{"compound": "La7Fe2Bi3", "space_group": "Cmmm", "method": "r²SCAN+rVV10", "calculated SOC-corrected band gap [eV]": 0.00}